Calculated properties

Formula & Symmetry & Theory & Result \\
\hline
CuAlTeSe & Cc, #9 & r2SCAN+rVV10, quasi-harmonic to first order & average linear CTE at 300 K (r2SCAN) 8.3 10⁻⁶/K; mean αL (r²SCAN, 300–1000 K) 8.9 10⁻⁶/K; average Grüneisen parameter at 300 K (r2SCAN) 1.01; (∂P/∂T)_V at 300 K (r2SCAN) 1.62 MPa/K \\
GdCuBr & P-3m1, #164 & r2SCAN+rVV10 & net spin moment 0.00 μB/atom \\